Simulation summary

[r2SCAN] SiC [P6₃mc, no. 186], Si-site In at the Si-core 90° partial (Shockley type, basal plane), 4H polytype, Burgers vector 1/3⟨1-100⟩, line along ⟨11-20⟩, glide plane (0001), core structure: glide set, with the single-period reconstruction, one defect per 12.3 Å of line (remark: not checked against measurements): (+1/-1) transition level above the bulk valence band maximum for the defect at the dislocation core = 0.83 eV, charge transition level ε(0/-1) in the bulk, relative to the VBM = 0.22 eV
[HSE06 on r2SCAN geometries] AlAs [F4̄3m, no. 216], As substituting for Al at the As-core 60° perfect dislocation, Burgers vector 1/2⟨110⟩, line along ⟨110⟩, glide plane (111), core structure: glide set, with a 5/7 ring and a single period, one defect per 16.1 Å of line (remark: not checked against measurements; includes the potential of a charged line, which depends on the cell): (+2/0) transition level above the bulk valence band maximum for the defect at the dislocation core = 1.05 eV
[r2SCAN] Ge [Fd3̄m, no. 227], silver on the germanium site at the undissociated screw dislocation, Burgers vector 1/2⟨110⟩, line along ⟨110⟩, core structure: glide set, reconstructed with a double period, one defect per 16.1 Å of line (remark: not checked against measurements): (0/-1) transition level above the bulk valence band maximum for the defect at the dislocation core = 0.12 eV, charge transition level ε(+1/0) in the bulk, relative to the VBM = 0.04 eV, charge transition level ε(0/-1) in the bulk, relative to the VBM = 0.13 eV